GGA-PBEsol run on copper sulfate (101) [#112], film thickness 7.9 Å finished: largest atomic spin magnetic moment = 0.575 μB
GGA-PBEsol run on Ta₂RuPt [#12] finished: formation energy = -0.4 eV atom⁻¹
r²SCAN run on In₄N₃P [#156], Sn-for-In substitution (Sn_In) (site 2 of 4), site fraction 1/16 finished: density of states N(E) averaged over approximately EF ± 0.4 eV = 0.085 states/eV per atom
HSE run on NbPdSi (101̄0) [#189], film thickness 3.7 Å finished: workfunction = 4.6 eV
r²SCAN run on LaBi₃In₄O₁₂ [#6] (remark: doubtful) finished: harmonic average of the effective mass of holes over crystal directions = 3.661 m0
GGA-PBEsol run on CrSnO₂ [#166], neutral O vacancy defect (Vac_O), supercell of 28 atoms finished: density of states N(E) averaged over approximately EF ± 0.4 eV = 0.267 states/eV per atom, spin polarization around the Fermi energy = 42.65 %, M_tot per cell = 20.13 μB, largest atomic spin magnetic moment = 2.514 μB
r²SCAN run on HfZr5Ru4 [P4/mmm], (110) surface, 9.1 Å film finished: surface energy σ = 2.0 J m⁻²
GGA-PBEsol run on Cr3Si-type Nb₃Pt (remark: doubtful) finished: density of states N(E) averaged over approximately EF ± 0.4 eV = 1.086 states/eV per atom